AgBiSn (#215) | SevenNet-0 (machine-learned potential) | frequency of the highest optical mode at Γ in the computed cell: 115.8 1/cm | configurational energy (F-43m ordering taken as zero): -4.401 meV atom⁻¹
CaNSbSr₂ (#74) | SevenNet-0+D3(BJ) (machine-learned potential) | frequency of the highest optical mode at Γ in the computed cell: 352.8 1/cm
CsRb2ReO4 (P-421m) | SevenNet-0 (machine-learned potential) | frequency of the highest optical mode at Γ in the computed cell: 741.5 1/cm | configurational energy (I-4 ordering taken as zero): -7.159 meV atom⁻¹
Zr2Nb2AlGa (I4mm) | MACE-MPA-0 (machine-learned potential) | frequency of the highest optical mode at Γ in the computed cell: 265.2 1/cm | configurational energy (P4/nmm ordering taken as zero): 0.634 meV atom⁻¹
ThRhAs (P-43m) | SevenNet-l3i5 (machine-learned potential) | frequency of the highest optical mode at Γ in the computed cell: 158.9 1/cm | configurational energy (F-43m ordering taken as zero): 555.8 meV atom⁻¹
BaGa2GeO6 (R3), R3 order with 33% unlike pairs | MACE-MPA-0 (machine-learned potential) | frequency of the highest optical mode at Γ in the computed cell: 628.5 1/cm | energy measured from that of the R-3 ordering with an unlike-pair fraction of 67%: 66.29 meV atom⁻¹
Pd₅Ti₂Zr (#139) | PET-OMAD-S (machine-learned potential) | frequency of the highest optical mode at Γ in the computed cell: 232.4 1/cm | configurational energy (Imm2 ordering taken as zero): 10.41 meV atom⁻¹
AgBeNaSe₄Si (#5) | PET-OMat-S (machine-learned potential) | frequency of the highest optical mode at Γ in the computed cell: 540.2 1/cm | energy measured from that of the I-4 ordering with an unlike-pair fraction of 100%: 33.25 meV atom⁻¹
NpIn3 (Pm-3m) | SevenNet-l3i5 (machine-learned potential) | frequency of the highest optical mode at Γ in the computed cell: 98.08 1/cm
tetragonal rutile O₂V | MACE-MPA-0 (machine-learned potential) | frequency of the highest optical mode at Γ in the computed cell: 704.8 1/cm
YbRu2O4 (P2/m) | PET-OMat-S (machine-learned potential) | frequency of the highest optical mode at Γ in the computed cell: 632.2 1/cm
Ag₂Cl₃Li (#63) | MACE-MPA-0+D3(BJ) (machine-learned potential) | frequency of the highest optical mode at Γ in the computed cell: 304.8 1/cm | configurational energy (I4/mmm ordering taken as zero): -10.93 meV atom⁻¹
CmS₂ (#11), +1.6% uniaxial strain along [001] | r²SCAN | frequency of the highest optical mode at Γ in the computed cell: 299.5 1/cm | largest on-site spin moment: 6.729 Bohr magnetons | E_strain: 2.290 meV atom⁻¹ | stress along the uniaxial loading direction (positive for tension): 2.146 GPa
CsO₄OsRb (#82), I-4 order with 78% unlike pairs | SevenNet-l3i5 (machine-learned potential) | frequency of the highest optical mode at Γ in the computed cell: 815.7 1/cm | energy measured from that of the I-4 ordering with an unlike-pair fraction of 100%: 0.138 meV atom⁻¹
MoN₂Zn (#187) | SevenNet-0 (machine-learned potential) | frequency of the highest optical mode at Γ in the computed cell: 575.6 1/cm | configurational energy (P63/mmc ordering taken as zero): 182.8 meV atom⁻¹
SV (#63), on the lattice of VSe | GGA-PBEsol | frequency of the highest optical mode at Γ in the computed cell: 301.7 1/cm | largest on-site spin moment: 2.103 Bohr magnetons
MgCdGe2As4 (C2), C2 order | SevenNet-l3i5+D3(BJ) (machine-learned potential) | frequency of the highest optical mode at Γ in the computed cell: 287.1 1/cm | configurational energy (I-4 ordering taken as zero): -0.873 meV atom⁻¹
AgAuK₂S₂ (#40) | PET-OMat-S (machine-learned potential) | frequency of the highest optical mode at Γ in the computed cell: 285.4 1/cm | energy measured from that of the P-6m2 ordering with an unlike-pair fraction of 0%: 5.933 meV atom⁻¹
Pb4SSeTe2 (I4/mmm) | PET-OMAD-S (machine-learned potential) | frequency of the highest optical mode at Γ in the computed cell: 183.7 1/cm | configurational energy (P4/mmm ordering taken as zero): -14.91 meV atom⁻¹
Al₆CoGe₂ (#189), P-62m order with 42% unlike pairs | MACE-MPA-0 (machine-learned potential) | frequency of the highest optical mode at Γ in the computed cell: 357.6 1/cm
Al₃IrMo₃Pt (#143), P3 order with 58% unlike pairs | MACE-MPA-0 (machine-learned potential) | frequency of the highest optical mode at Γ in the computed cell: 378.1 1/cm | configurational energy (R3 ordering taken as zero): -3.230 meV atom⁻¹
AlCoNbNi (#215) | SevenNet-l3i5 (machine-learned potential) | frequency of the highest optical mode at Γ in the computed cell: 290.6 1/cm | configurational energy (F-43m ordering taken as zero): -12.75 meV atom⁻¹